Simulation summary

| crystal | symmetry | method | result |
|---|---|---|---|
| CuPd₁₂Y₃ | P4/mmm | r2SCAN meta-GGA | distance between the nearest palladium and copper atoms 2.70 Å; d_NN(Pd–Pd) 2.70 Å; distance between the nearest yttrium and palladium atoms 2.88 Å |
| MgCuAgIn | F-43m | r2SCAN meta-GGA | distance between the nearest silver and indium atoms 2.82 Å; distance between the nearest copper and indium atoms 2.82 Å; distance between the nearest magnesium and copper atoms 2.82 Å |
| LiTlP2O7 | P21 | r2SCAN meta-GGA | distance between the nearest phosphorus and oxygen atoms 1.52 Å; distance between the nearest lithium and oxygen atoms 1.95 Å; distance between the nearest thallium and oxygen atoms 2.18 Å |
| CaNa₂F₄ | I4₁/amd | r2SCAN meta-GGA | distance between the nearest calcium and fluorine atoms 2.26 Å; distance between the nearest sodium and fluorine atoms 2.26 Å |
| GaZnCu₂Sc₄ | R3̄m | r2SCAN meta-GGA | distance between the nearest scandium and copper atoms 2.80 Å; distance between the nearest scandium and zinc atoms 2.84 Å; distance between the nearest scandium and gallium atoms 2.85 Å |
| IrCo | Pmma | r2SCAN meta-GGA | d_NN(Co–Co) 2.54 Å; distance between the nearest cobalt and iridium atoms 2.55 Å |
| C₂H₇N₄SBr | P1̄ | r²SCAN+rVV10 | distance between the nearest hydrogen and nitrogen atoms 1.01 Å; distance between the nearest carbon and nitrogen atoms 1.32 Å; distance between the nearest carbon and sulfur atoms 1.68 Å; distance between the nearest hydrogen and bromine atoms 2.32 Å |
| MnAg4Au3 | C2/m | r2SCAN meta-GGA | d_NN(Ag–Ag) 2.85 Å; d_NN(Au–Au) 2.86 Å; distance between the nearest manganese and gold atoms 2.87 Å |
| BiTiZr | Cmcm | r2SCAN meta-GGA | distance between the nearest titanium and bismuth atoms 2.91 Å; distance between the nearest zirconium and titanium atoms 3.02 Å |
| Bi₆RhBa₂ | P3̄m1 | r²SCAN+rVV10 | distance between the nearest rhodium and bismuth atoms 2.76 Å; distance between the nearest barium and bismuth atoms 3.67 Å |
| RuMn₈ | I4/mmm | r2SCAN meta-GGA | d_NN(Mn–Mn) 2.64 Å; distance between the nearest manganese and ruthenium atoms 2.64 Å |
| UPaRb₂Te₄ | P2/m | r²SCAN+rVV10 | distance between the nearest protactinium and tellurium atoms 3.14 Å; distance between the nearest uranium and tellurium atoms 3.17 Å; distance between the nearest rubidium and tellurium atoms 3.59 Å |
| indium vanadate (InVO₄) | C2/m | r2SCAN meta-GGA | distance between the nearest vanadium and oxygen atoms 1.65 Å; distance between the nearest indium and oxygen atoms 2.03 Å |
| ScCsGeS₃ | P2₁/m | r²SCAN+rVV10 | distance between the nearest germanium and sulfur atoms 2.30 Å; distance between the nearest scandium and sulfur atoms 2.53 Å; distance between the nearest cesium and sulfur atoms 3.45 Å |
| WTi₄Ge₃ | I4/mcm | r2SCAN meta-GGA | d_NN(Ge–Ge) 2.56 Å; d_NN(W–W) 2.56 Å; distance between the nearest titanium and germanium atoms 2.63 Å; distance between the nearest tungsten and germanium atoms 2.63 Å |
| Pt₃MnNb₂ | Cmmm | r2SCAN meta-GGA | distance between the nearest niobium and manganese atoms 2.79 Å; d_NN(Pt–Pt) 2.79 Å |